{"formula": "InGaAl4P2As4", "sg": "C2/m", "xc": "PBEsol", "mean distance from Ga to its 6 nearest neighbours [Å]": 2.653, "mean distance from In to its 6 nearest neighbours [Å]": 2.765}
{"formula": "Ga2GeO5", "sg": "C2/c", "xc": "r²SCAN", "mean distance from Ga to its 6 nearest neighbours [Å]": 1.993}
{"formula": "ordered Al₀.₇₅Ga₀.₂₅BiS₂", "sg": "P-1, triclinic", "xc": "PBEsol", "mean distance from Ga to its 6 nearest neighbours [Å]": 2.437}
{"formula": "Ga₁₁ScGe₆O₃₀", "sg": "P1, triclinic", "xc": "r²SCAN", "mean distance from Ga to its 6 nearest neighbours [Å]": 1.997}